Simulation summary

* hydrogen interstitial defect in a-In-Hf-O, In/Hf = 5/1, 155-atom supercell, sample 1: DD-PBE0 (remark: a learned potential made the glass; the activation energy is too high, to judge by measurements on In-Ga-Zn oxides) long-range migration barrier from the deepest site (charge +1) 1.44 eV
* hydrogen interstitial defect in a-In-W-O, In/W = 5/1, 165-atom supercell, sample 3: r2SCAN (remark: a learned potential made the glass; the activation energy is too high, to judge by measurements on In-Ga-Zn oxides) long-range migration barrier from the deepest site (charge +1) 1.22 eV